Compound; Space group; System; Theory; Remark; Result
monolayer WSe₂ with an adsorbed Cu_3 cluster; -; putative global minimum, unreacted with the surface; r2SCAN+rVV10; "this method missed its lab check; the program warned about an electronic state"; "binding energy per atom against isolated adatoms (positive if bound) 0.72 eV; energy to detach one atom as an isolated adatom 1.11 eV; energy per atom relative to the bulk metal 2.09 eV; binding energy per atom against free atoms (positive if bound) 2.04 eV"
clean copper (111) surface; -; "reaction [C4H9S]* + AlMe3 → Me* + [C4H9S]AlMe2 (AlMe3 = trimethylaluminium) at a full inhibitor layer of butanethiol (bound by BuSH → C4H9S* + ½ H2; 6.1 per nm²), less one molecule per cell,, simulation cell cross-section 1.48 nm²"; rev-vdW-DF2//r2SCAN+rVV10; not checked against measurements; "transition-state energy (relative to the separated reactants) 0.88 eV; activation barrier (from the adsorbed state) 1.20 eV; reaction energy (from the separated reactants to the adsorbed products) 0.29 eV; reaction energy (from the separated reactants to the separated products) 0.81 eV"
CoHF⁻ formation by electron attachment to gas-phase CoHF₂ with loss of a neutral fluorine atom; -; -; CCSD(T)//ωB97X-D3(BJ); "not checked against measurements; spin-contaminated"; thermochemical threshold energy at 0 K 2.21 eV
Si(OH)₂-Si bond cleavage on model Si(100) (edge of a Si10 cage, H caps, etchant: F⁻, solvent: water); -; microsolvated by 3 extra waters, 1 mol/L etchant, associative route; PBE0-D3(BJ)/SMD//B3LYP-D4; this method missed its lab check; "Gibbs energy barrier at 25 °C (largest rise from the reactants or any minimum reached first) 41.2 kJ/mol; log10 of the Eyring rate per bond in s⁻¹ (25 °C, 1 mol/L of etchant) 5.6"
bond cleavage in gaseous MoOBr⁻ yielding MoBr⁻ and a neutral O atom; -; -; ωB97M-V//ωB97X-D3(BJ); "not checked against measurements; a ground state's spin is unsure"; dissociation energy at 0 K 6.31 eV
gas-phase ion-pair formation e⁻ + GeMe3(tBu) → GeMe2(tBu)⁺ + CH3⁻ + e⁻; -; -; B2GP-PLYP-D3(BJ)//ωB97X-D3(BJ); not checked against measurements; thermochemical threshold energy at 0 K 9.53 eV
amorphous In-Ga-Zn oxide (In:Ga:Zn = 3:2:1); -; "Ga atom (bonded to 4 O; 3.81 Å from the defect) at an O vacancy holding one H (charge +1; as H on metal; the missing O was bonded to 3 In and 1 Ga; nearest metals In at 1.9 Å, In at 2.2 Å, In at 2.6 Å, Ga at 2.7 Å and In at 3.8 Å)"; LAK on r2SCAN geometries; "such values missed their lab check; a learned potential made the glass"; quadrupole coupling C_Q of ⁷¹Ga -23.8 MHz
RuAl(110) with 9.0 fluorine atoms per square nanometre on the terrace; -; etch step *AlF2 + *F → AlF3(g) (the Al is an adatom, and takes F from the terrace), 1.00 nm^2 surface supercell; RPBE//r2SCAN+rVV10; "not checked against measurements; its electronic state is in doubt; other bonds change too; r2SCAN+rVV10's magnetism here may be an artefact"; "reaction energy (to the separated products) -0.20 eV; reaction energy (to the adsorbed products, before desorption) -0.98 eV; desorption energy of the gaseous product 0.78 eV"
gas-phase dipolar dissociation e⁻ + Pt(CO)₂(OH₂) → Pt(CO)(OH₂)⁻ + CO⁺ + e⁻; -; -; CCSD(T)//ωB97X-D3(BJ); not checked against measurements; thermochemical threshold energy at 0 K 14.21 eV
gaseous (1,5-cyclooctadiene)(ethylcyclopentadienyl)iridium (Ir(EtCp)(cod)); -; Ir atom (bonded to 9 C), free gas-phase molecule; r2SCAN ΔSCF on r2SCAN+rVV10 geometries; "its lab check passed, but lacked some of these elements; less sure for a transition metal in a compound"; "core-level Ir 4f7/2 binding-energy shift (relative to Ir bonded to 6 O in gaseous Ir(acac)3) -0.73 eV; initial-state part of the Ir 4f7/2 shift (relative to Ir bonded to 6 O in gaseous Ir(acac)3) -0.64 eV; final-state (screening) part of the Ir 4f7/2 shift (relative to Ir bonded to 6 O in gaseous Ir(acac)3) -0.09 eV"
the gas-phase ion-pair formation e⁻ + nOctSH → CH3CH2CH2CH2CH2CH2CH2CHSH⁺ + H⁻ + e⁻; -; parent molecule: 1-octanethiol; ωB97M-V//ωB97X-D3(BJ); not checked against measurements; thermochemical threshold energy at 0 K 9.78 eV
the reactant complex of the gas-phase protolysis SiHCl3 + (CH3)2NNH2 → SiCl3NHN(CH3)2 + H2; -; singlet; ωB97X-D3(BJ); -; "H-H distance (bond that the reaction forms) 2.14 Å; H-H Mayer bond order (bond that the reaction forms) 0.00"
gas-phase dissociation ZnEt2(AsH3)⁻ → ZnEt(AsH3) + C2H5⁻; -; -; ωB97M-V//ωB97X-D3(BJ); "not checked against measurements; the ion is at best metastable"; dissociation energy at 0 K 2.82 eV
gaseous SiH3Me; -; name: methylsilane; ωB97X-D3(BJ); -; "Hirshfeld charge on the Si atom 0.30 e; Hirshfeld charge on each lone H on the central Si -0.08 e; Hirshfeld charge on the methyl ligand -0.08 e"
hydroxylated α-cristobalite SiO₂(101) with 4.9 single silanols per nm²; -; etch step (*O)3Si(OH) + H2O(g) + H2O(g) → (*O)2Si(OH)2 + *OH + H2O(g) (H2O breaking the Si-O back bond, with a second H2O as the proton's relay), 1.63 nm^2 surface supercell; transition-state theory on ωB97M-V//r2SCAN+rVV10; "r2SCAN+rVV10 missed its lab check on barriers; a higher saddle may lie on the way; the products lie above the transition state"; "log10 of the rate constant of crossing the barrier in s⁻¹ (from the adsorbed state, 25 °C) -16.2; log10 of the rate constant of crossing the barrier in s⁻¹ (from the adsorbed state, 250 °C) -4.0; log10 of the rate constant of crossing the barrier in s⁻¹ (from the adsorbed state, 600 °C) 2.4"
H₂O₂ adsorbed on the clean NiSi(010) surface, indexed in the Pnma setting with b shortest; -; coverage 0.89 per nm², reacted: split into 2 × OH (on Si), 1 O-O bond opened; r2SCAN+rVV10; "not checked against measurements; the thin slab distorts; the surface is metastable, as it has a lower form; other products may be lower"; reactive adsorption energy from the gas (negative if exothermic) -6.76 eV
CCHCHCHCCHC adsorbed on Ir(111); -; -; rev-vdW-DF2; -; "net Bader charge on the adsorbate -0.85 e; work function change on adsorption (one adsorbate per 1.03 nm²) -1.14 eV; highest harmonic wavenumber of the adsorbate 3078 cm-1"
platinum dialuminide; Fm3̄m; V_Pt-V_Al divacancy; RPBE + transition-state theory with r2SCAN vibrations; the same calculation in r2SCAN missed its lab check on diffusion in compounds; log10 of the defect's own diffusion coefficient in cm²/s at 300 °C -12.2
Ni(111): C₂H₂* → 2 CH*; -; -; optB88-vdW//rev-vdW-DF2; the same calculation in rev-vdW-DF2 missed its lab check; "activation barrier from the adsorbed reactant 1.07 eV; energy of the transition state relative to the gas-phase reactant -1.58 eV"
amorphous mixed oxide of indium, gallium and zinc in the atomic proportions 2:1:3; -; "Zn atom (bonded to 4 O; 3.41 Å from the defect) at an O vacancy holding one H (charge -1; as H on metal; the missing O was bonded to 2 In and 1 Zn; nearest metals Zn at 1.8 Å, In at 2.1 Å, In at 2.3 Å, In at 3.3 Å and In at 3.4 Å)"; r2SCAN; "not checked against measurements; a learned potential made the glass; metals trap two of the electrons, and in HSE06 such forms are almost never as stable as charge +1; includes a lasting rearrangement of the glass; without the cell's charged background, about 0.2 eV higher per unit of positive charge; with the core hole its sign may differ"; "initial-state Zn 1s binding-energy shift (relative to its element's mean in the defect-free film) 0.36 eV; initial-state Zn 1s binding-energy shift (relative to the same atom without the defect) 0.09 eV"
a 6-atom W cluster on bare AlN(10-10); -; lowest form found, unreacted with the surface; HSE06+D3(BJ)//r2SCAN+rVV10; "the same calculation in r2SCAN+rVV10 missed its lab check; a larger cell may hold a lower, longer shape; the program warned about an electronic state; the flat form isn't level"; "binding energy per atom against isolated adatoms (positive if bound) 2.38 eV; binding energy per atom against free atoms (positive if bound) 5.77 eV; energy to split into adsorbed clusters of 4 and 2 atoms 3.87 eV"
decomposition of adsorbed cyclo[C(CH₂CH₃)CH₂CH₂CH₂CH] to adsorbed cyclo[C(CH₂CH₃)CH₂CH₂CHCH] and adsorbed H on Si-terminated IrSi(011) (cell axes b < a < c); -; -; harmonic transition-state theory on r2SCAN+rVV10//rev-vdW-DF2; the same calculation in rev-vdW-DF2 missed its lab check on barriers; "log10 of the forward rate constant in s⁻¹ (200 °C) 6.7; log10 of the forward rate constant in s⁻¹ (300 °C) 7.9; log10 of the forward rate constant in s⁻¹ (400 °C) 8.7; log10 of the backward rate constant in s⁻¹ (300 °C, per site at unit coverages) 2.6; log10 of the reaction probability per collision from the gas (300 °C) 0.0"
neutral Rb atom interacting with a neutral Lu atom in vacuum; -; different orbitals for different spins, lowest state found; scalar-relativistic Hartree-Fock; unlike r2SCAN's; "net number of unpaired spins (0.4 Å apart) 2; net number of unpaired spins (0.6 Å apart) 2; net number of unpaired spins (0.7 Å apart) 2; net number of unpaired spins (0.8 Å apart) 2; net number of unpaired spins (1.1 Å apart) 6; net number of unpaired spins (1.2 Å apart) 2"
gallium phosphide; F4̄3m; Sb_Ga at the (110) APB, with an in-plane translation away from the ideal structure, q = 0; r2SCAN (VASP); "not checked against measurements; the reference site may not be converged"; segregation energy (on the site nearest the fault plane, negative if bound) -0.731 eV